Computed values

DFT (PBE) predicts that PtSTe [P3m1] has a lattice parameter along the a axis of 3.864 Å, a lattice constant c of 5.045 Å, a volumetric mass density of 9.030 g/cc, a mean nearest-neighbour (NN) spacing of 2.559 Å and a smallest interatomic separation of 2.516 Å. DFT (PBEsol) gives ordered Hf₀.₅Zr₀.₅O₂ [P4̄m2] (-1% biaxial strain in the (001) plane) a lattice parameter along the a axis of 3.533 Å and a lattice constant c of 5.188 Å. DFT (PBEsol) predicts that Ga substituting for Sn in alpha-Sn [Fd-3m] (1 in 32) has a lattice parameter along the a axis of 6.504 Å, an average bond length at the dopant site (4 nearest neighbors) of 2.650 Å and a volumetric strain based on volume per atom of -1.516 %. DFT (PBEsol) gives a Zr-on-Ti substitution (Zr_Ti) in ordered Hf₀.₅Ti₀.₅N [P4/mmm] (doped with 25% zirconium) a lattice parameter along the a axis of 3.119 Å, a lattice constant c of 4.407 Å, an average bond length at the dopant site (6 nearest neighbors) of 2.257 Å and a volumetric strain based on volume per atom of 2.613 %.